Simulation summary

With optB86b-vdW, we obtain for B$_{\mathrm{Se}}$ (site 2 of 2) in ε-InSe [P$\bar{6}$m2, no. 187] (1 of 16 replaced) (remark: doubtful: it includes the strain energy of another functional's geometry) a substitution energy of 4.39 eV.